compound, space group, theory, hole effective mass (harmonic mean over directions) [m₀], arithmetic mean of the Voigt and Reuss shear moduli [GPa], VRH Young's modulus [GPa], Voigt-Reuss-Hill Poisson ratio ν_VRH, longitudinal sound speed in the polycrystalline material [km s⁻¹]
BeCdZn2S4, Amm2, PBEsol, 0.464, 30.54, 80.59, 0.319, 5.290